Calculations on Sc on Hf's site next to interstitial H in monoclinic HfO2 in P21/c (net spin 1 μB at charge -1 and 0 μB at charge -2) with HISS (remark: one charge is never the lowest (negative U); the pair isn't bound at some charges; one vibration describes it poorly; the carrier changes its orbital on the way; from an extrapolated curve; such barriers missed their lab check, and real ones can be far lower) yield a classical electron capture barrier at charge -1 from the configuration coordinate diagram of 0.24 eV.